{"compound": "La2Pd2Au3", "space_group": "C2/m", "system": "B_i⁰, 28 atoms/cell", "method": "DFT (r2SCAN)", "density of electronic states g(E) within roughly 0.4 eV on either side of the Fermi level [states/eV per atom]": 0.488}
{"compound": "Y3Zn2Ga", "space_group": "P4/mmm", "system": "neutral Zn vacancy, 24-atom cell", "method": "OFR2", "density of electronic states g(E) within roughly 0.4 eV on either side of the Fermi level [states/eV per atom]": 0.807}